GGA-PBEsol run on wurtzite manganese telluride, (10-10) plane strained biaxially by +2%, remaining dimensions unchanged (remark: not the ground state) finished: DOS within ~0.2 eV of EF = 0.586 states/eV per atom, ⟨vF⟩ = 1.113 10⁵ m/s, spin polarization ratio near the Fermi energy = -79.41 %, maximum local spin moment = 4.325 μB, strain energy = 5.833 meV atom⁻¹, direction-averaged in-plane stress σip (positive for tension) = 1.628 GPa [observed: unstrained MnTe (NiAs type, P63/mmc): ordered moment = 5 μB (for Mn)]
GGA-PBEsol run on Sr4PdCuZn2 intermetallic [P-6m2] finished: DOS within ~0.4 eV of EF = 0.692 states/eV per atom